Simulation summary

[r2SCAN] CuAl₈ (space group I4/mmm, No. 139), in the NbAl₈ lattice: mean distance to the closest neighbouring atom = 2.768 angstrom, mean distance between the copper site and the 12 closest atoms = 2.795 angstrom
[r2SCAN] TaPd (space group P4/nmm, No. 129), +3% equibiaxial strain in (001), other strain components zero: mean distance to the closest neighbouring atom = 2.753 angstrom, shortest Pd nearest-neighbour distance = 2.753 angstrom, longest center-to-vertex distance in the Pd coordination polyhedron = 3.390 angstrom
[r2SCAN] CoGe₂ (space group C2/m, No. 12), in the RuGe₂ lattice: mean distance to the closest neighbouring atom = 2.441 angstrom, mean distance between the cobalt site and the 11 closest atoms = 2.678 angstrom
[r2SCAN] Al₂PSb (space group P3m1, No. 156), in the Ga₂PSb lattice: mean distance to the closest neighbouring atom = 2.454 angstrom, mean distance between the aluminum site and the 4 closest atoms = 2.517 angstrom
[r2SCAN] HfCrN (space group P4/nmm), +2% uniaxial strain along [001], other dimensions held: mean distance to the closest neighbouring atom = 2.154 angstrom, shortest Cr nearest-neighbour distance = 2.128 angstrom, longest center-to-vertex distance in the Cr coordination polyhedron = 2.128 angstrom
[PBEsol] MoCo₂Al (space group Fm3̄m, No. 225), ↑↑↓↓ spin order: mean distance to the closest neighbouring atom = 2.518 angstrom
[r2SCAN] CaLa2RhO6 (space group R-3), -2.25% biaxial strain in the (0001) plane, other dimensions held: mean distance to the closest neighbouring atom = 2.068 angstrom, shortest Rh nearest-neighbour distance = 1.970 angstrom, longest center-to-vertex distance in the Rh coordination polyhedron = 1.970 angstrom
[r2SCAN] In5GaSb6 (space group C222), +3% biaxial strain in the (010) plane, other dimensions held: mean distance to the closest neighbouring atom = 2.828 angstrom, shortest Sb nearest-neighbour distance = 2.747 angstrom, longest center-to-vertex distance in the Sb coordination polyhedron = 2.905 angstrom
[HSE06] Ca₂ScBiO₆ (space group Fm3̄m, No. 225), in the Sr₂ScBiO₆ lattice: mean distance to the closest neighbouring atom = 2.226 angstrom, mean distance between the calcium site and the 12 closest atoms = 2.912 angstrom
[r2SCAN+rVV10] Zr3SSe2Te3 (space group P3m1), on the lattice of Pt3SSe2Te3: mean distance to the closest neighbouring atom = 2.658 angstrom, mean distance between the zirconium site and the 6 closest atoms = 2.701 angstrom
[r2SCAN] CdSnS (space group P3m1), +2.4% biaxial strain in the (0001) plane, other dimensions held: mean distance to the closest neighbouring atom = 2.834 angstrom, shortest Sn nearest-neighbour distance = 2.852 angstrom, longest center-to-vertex distance in the Sn coordination polyhedron = 3.142 angstrom
[r2SCAN] MgY₂Ni₄Si₃ (space group P4̄m2, No. 115), +1.5% equibiaxial strain in (110), other strain components zero: mean distance to the closest neighbouring atom = 2.481 angstrom, shortest Mg nearest-neighbour distance = 2.455 angstrom, longest center-to-vertex distance in the Mg coordination polyhedron = 2.455 angstrom
[HSE06] Li₄Sr₄Bi₃Sb (space group I4mm, No. 107), under uniaxial strain of +1.5% in the [100] direction, other dimensions fixed: mean distance to the closest neighbouring atom = 3.081 angstrom, shortest Sb nearest-neighbour distance = 2.905 angstrom, longest center-to-vertex distance in the Sb coordination polyhedron = 2.905 angstrom
[r2SCAN+D3(BJ)] TiHfSn₂S₈ (space group P2/m, No. 10), in the TiVSn₂S₈ lattice: mean distance to the closest neighbouring atom = 2.473 angstrom, mean distance between the hafnium site and the 6 closest atoms = 2.527 angstrom
[HSE06+D3] S (space group C2/c, No. 15), +3% shear deformation between [010] and [001]: mean distance to the closest neighbouring atom = 1.970 angstrom, shortest S nearest-neighbour distance = 1.970 angstrom, longest center-to-vertex distance in the S coordination polyhedron = 2.142 angstrom
[r2SCAN+D3(BJ)] ZrTiSe₄ (space group P2/m, No. 10), under uniaxial strain of -3% in the [010] direction, other dimensions fixed: mean distance to the closest neighbouring atom = 2.577 angstrom, shortest Se nearest-neighbour distance = 2.553 angstrom, longest center-to-vertex distance in the Se coordination polyhedron = 2.668 angstrom